DFT results

formula & space group & system & functional & remark & result \\
\hline
FePtSe$_{4}$ & P2$_{1}$/c, #14 & at the lattice parameters of FeNiSe$_{4}$ & WC & - & DOS near E$_{F}$ (about ±0.4 eV) 0.653 states/eV per atom \\
ordered TiS$_{0.2}$SeTe$_{0.8}$ & P3m1, #156 & at the lattice parameters of Hf$_{5}$SSe$_{5}$Te$_{4}$ & TM & - & DOS near E$_{F}$ (about ±0.4 eV) 0.622 states/eV per atom \\
Sn$_{5}$SiGe$_{6}$ & P3m1, #156 & biaxially strained by -3% in the (0001) plane, cell otherwise fixed & PBEsol & - & DOS near E$_{F}$ (about ±0.4 eV) 0.104 states/eV per atom; ΔE vs. the undeformed cell 23.91 meV per atom; mean biaxial stress (tension positive) -4.853 GPa \\
Ta$_{3}$WAl$_{12}$ & Immm, #71 & biaxially strained by +3% in the (001) plane, cell otherwise fixed & mBEEF & - & DOS near E$_{F}$ (about ±0.4 eV) 0.298 states/eV per atom \\
ScSb2 & P4/nmm & - & r2SCAN & - & DOS near E$_{F}$ (about ±0.4 eV) 0.552 states/eV per atom; Γ-point frequency of the computational cell's topmost phonon branch 204.9 1/cm \\
BaSrCdLaTe$_{4}$ & P2/m, #10 & - & r2SCAN & doubtful: the average over energy may be far from the value at the Fermi level itself, and can even change the other way & DOS near E$_{F}$ (about ±0.4 eV) 0.451 states/eV per atom \\
copper aluminate (CuAl$_{2}$O$_{4}$) & Fd$\bar{3}$m, #227 & - & OFR2 & - & DOS near E$_{F}$ (about ±0.4 eV) 0.449 states/eV per atom; spin polarisation in the vicinity of the Fermi level -83.46 %; maximum local spin moment 0.642 μ_B \\
Ba3SrRh2O9 & P-3m1 & - & WC & - & DOS near E$_{F}$ (about ±0.4 eV) 0.481 states/eV per atom; spin polarisation in the vicinity of the Fermi level -42.43 %; maximum local spin moment 1.022 μ_B \\
La$_{8}$Pd$_{2}$Se$_{2}$S$_{3}$O & C2/m, #12 & - & MS-PBEl & - & DOS near E$_{F}$ (about ±0.4 eV) 0.605 states/eV per atom \\
La$_{3}$Y$_{5}$ScGa$_{6}$ & F222, #22 & - & r2SCAN & - & DOS near E$_{F}$ (about ±0.4 eV) 0.834 states/eV per atom \\
PtMn & P4/mmm, #123 & - & LDA & doubtful: the run may have ended in a false, metastable or unconverged electronic or spin state & DOS near E$_{F}$ (about ±0.4 eV) 0.691 states/eV per atom \\
UTcC$_{2}$ & Pnma, #62 & under +4.5% shear between [001] and [100] & optB86b-vdW & - & DOS near E$_{F}$ (about ±0.4 eV) 1.228 states/eV per atom \\
CrRhPtPd & P4mm & +3% biaxial strain in the (100) plane, other dimensions held & PBEsol & - & DOS near E$_{F}$ (about ±0.4 eV) 1.056 states/eV per atom; maximum local spin moment 1.918 μ_B; ΔE vs. the undeformed cell 39.65 meV per atom; mean biaxial stress (tension positive) 14.07 GPa \\
SnSTe & F$\bar{4}$3m, #216 & - & vdW-DF3-opt2 & - & DOS near E$_{F}$ (about ±0.4 eV) 0.349 states/eV per atom \\
NiCo$_{3}$Si$_{8}$ & Cmmm, #65 & biaxially strained by -2.4% in the (001) plane, cell otherwise fixed & r2SCAN & - & DOS near E$_{F}$ (about ±0.4 eV) 0.249 states/eV per atom; ΔE vs. the undeformed cell 22.00 meV per atom; mean biaxial stress (tension positive) -12.33 GPa \\
Pb3ZrTiRuO9 & Amm2 & - & PBEsol & - & DOS near E$_{F}$ (about ±0.4 eV) 0.221 states/eV per atom; spin polarisation in the vicinity of the Fermi level -29.04 %; maximum local spin moment 1.065 μ_B \\